Computed values

Within r2SCAN, Au1 C2 Nb4 Si1(11$\bar{2}$0) (P$\bar{6}$m2) (7.9-Å-thick slab) is found to have a density of states within about 0.2 eV of the Fermi level of 0.562 states/eV per atom.
Within r2SCAN, Au2 Ti1(101) (I4/mmm) (12.7-Å-thick slab) is found to have a density of states within about 0.2 eV of the Fermi level of 0.584 states/eV per atom, a spin polarisation near the Fermi level of 20.25 % and a largest spin moment on one atom of 0.639 μB.
Within r2SCAN+rVV10, Ta1 Ti1(001) (P4/nmm) (6.4-Å-thick slab) is found to have a density of states within about 0.2 eV of the Fermi level of 1.073 states/eV per atom.
As1 Cu2 Ni1 S4(100) (I$\bar{4}$2m) (7.8-Å-thick slab) was studied in vdW-DF-C09, where its density of states within about 0.2 eV of the Fermi level equals 0.557 states/eV per atom.
Ag1 Au1 In1 Pd1(100) (I$\bar{4}$m2) (4.2-Å-thick slab) was studied in HSE06, where its density of states within about 0.2 eV of the Fermi level equals 0.284 states/eV per atom.
Ge1 Hf4 N2 P1(11$\bar{2}$0) (P$\bar{6}$m2) (8.2-Å-thick slab) was studied in r2SCAN, where its density of states within about 0.2 eV of the Fermi level equals 0.456 states/eV per atom.
Au1 Ca2 Pt1(100) (P2$_{1}$/m) (10.8-Å-thick slab) was studied in PBEsol (remark: doubtful), where its density of states within about 0.2 eV of the Fermi level equals 0.361 states/eV per atom.
Ag1 Au3(0001) (P6$_{3}$/mmc) (7.2-Å-thick slab) was studied in PBEsol, where its density of states within about 0.2 eV of the Fermi level equals 0.421 states/eV per atom.